{"formula": "cubic Zn4SeS3", "sg": "P-43m", "case": "N_S defect, chemically ordered alloy", "xc": "r2SCAN with HSE06 band edges", "remark": "not converged with the cell's size; may be too deep; the host's gap may be too narrow; this method missed its lab check", "(0/-) charge transition level above the VBM [eV]": 0.29, "(0/-) charge transition level below the CBM [eV]": 2.74}